LaYScAlO6 (space group Pc) by evGW0 from r2SCAN => least direct gap by evGW0 8.09 eV